DFT results

Task: estimate the Boltzmann equation in r²SCAN, with In's mass set to 31 result for CuAu-ordered copper indium sulfide (temperature: 300, mass of: In, mass: 31.0).
Answer: directionally averaged κ_L at 300 K from the r2SCAN phonon BTE with one element's mass altered 6.97 W/m·K, lattice thermal conductivity along the most conductive direction at 300 K (BTE, r2SCAN, atomic mass of one element changed) 7.36 W/m·K, r2SCAN BTE phonon thermal conductivity κ_ph in the direction of poorest heat conduction at 300 K, with one element assigned a different mass 6.19 W/m·K, κ_L,max/κ_L,min at 300 K (r²SCAN, BTE, mass of one element modified) 1.19, orientationally averaged lattice thermal conductivity κ_l at 300 K with monoisotopic elements and mass substitution on one species (Peierls–Boltzmann equation, r2SCAN) 7.00 W/m·K and mean fractional linewidth ⟨Γ/ω⟩ at T = 300 K from the phonon BTE (r2SCAN, one element assigned a different mass) 3.48 %

Q: What does r²SCAN+rVV10 give for a (131)-oriented surface of orthorhombic Bi2WO6 (bismuth tungstate) [Aea2] (remark: may be polar)?
A: The surface formation energy is 1.24 J/m².

Q: What does phonons alone in r²SCAN, at 300 K give for Zr4CN [I41md]?
A: The electronic mean free path ℓ at T = 300 K from r²SCAN, with any spin–orbit coupling correction included is 4.2 nm and the r2SCAN electron-phonon resistivity at 300 K, SOC-corrected where applicable is 42.62 μΩ cm.

Q: What does r²SCAN+DMFT at 600 K with a fixed double counting give for hexagonal NbMnSi [P-62m]?
A: The resistivity change with the assumed scattering rate scaled by 0.1 is 38 % and the paramagnetic DMFT electronic thermal conductivity at 600 K is 9.2 W/m·K.